Computed values

crystal  symmetry  system  functional  remark  result
Pt2In3  P-3m1  Fe substituting for In (6-fold site), 16.7% Fe  r2SCAN meta-GGA  -  a-axis length 4.462 Å; cell parameter along the c axis 5.610 Å; average of the 6 shortest interatomic distances from the doping site 2.703 Å; volume change per atom -3.801 %
NiBiO4  I41md  (110) surface, 9.5 Å film  HSE06 hybrid DFT  -  E_vac − E_CBM 6.49 eV
Cu2HgSnS2Te2  #5  point defect Mg(Cu), 1/8 substitution  SevenNet-0 (machine-learned potential)  -  ΔE_sub -1.62 eV
Mg8LaSb6  #148  point defect As(Sb), 1/12 substitution  r2SCAN meta-GGA  -  a-axis length 8.027 Å; cell parameter along the c axis 21.81 Å; average of the 7 shortest interatomic distances from the doping site 2.879 Å; volume change per atom -1.557 %
PtBi2Se  #166  -  HISS  -  D(E) averaged from about 0.2 eV below to about 0.2 eV above E_F 0.427 states/eV per atom; average v_F 10.58 10⁵ m/s
GdAlO3 perovskite  #62  (1 0 0) surface plane, 10.6 Å thin film  r2SCAN meta-GGA  -  highest spin moment of any atom 6.930 Bohr magnetons
Cd3Zn5S4Se4  #156  point defect Vac(Cd)⁰ (site 2 of 3), calculated in a cell of 48 atoms  r2SCAN meta-GGA  doubtful: the moment doesn't fit the electron count, so bands are partly filled on this k-mesh  total spin magnetic moment of the cell 0.750 Bohr magnetons; highest spin moment of any atom 0.102 Bohr magnetons
Zn3S2Se  #186  point defect P(S) (site 1 of 2), 1/16 substitution  r2SCAN meta-GGA  -  computed largest energy gap near the Fermi level 2.086 eV; computed energy gap between occupied and unoccupied states 0.000 eV
Cd5S2Se3  #160  (11-20) surface plane, 4.2 Å thin film  HISS  -  computed electronic band gap 3.22 eV
Rb2SbF5  #63  (0 0 1) surface plane, 16.9 Å thin film  DFT-LDA  -  E_vac − E_CBM 2.28 eV
Li3ClI2  #44  (1 0 0) surface plane, 6.4 Å thin film  r2SCAN meta-GGA  -  computed electronic band gap 5.17 eV
Cs3VO2S2  #44  (1 0 0) surface plane, 13.0 Å thin film  HSE06 hybrid DFT  doubtful: it includes the strain energy of another functional's geometry  E_surf 0.01 J/m^2
pyrite-type GeN2  -  (0 0 1) surface plane, 7.0 Å thin film  rev-vdW-DF2  -  E_vac − E_CBM 4.56 eV
stannite Cu2CdGeSe4  I-42m  Sb substituting for Se, 1 in 16  HSE06 hybrid DFT  doubtful: it includes the strain energy of another functional's geometry  ΔE_sub 1.77 eV
Fe2Rh8Zn2SnPb3  #139  -  HSE06 hybrid DFT  -  net spin moment 0.54 Bohr magnetons per atom
VNbW2O10  #99  point defect W(i)⁰, calculated in a cell of 28 atoms  HSE06 hybrid DFT  -  computed energy gap between occupied and unoccupied states 0.755 eV; total spin magnetic moment of the cell 2 Bohr magnetons; highest spin moment of any atom 0.757 Bohr magnetons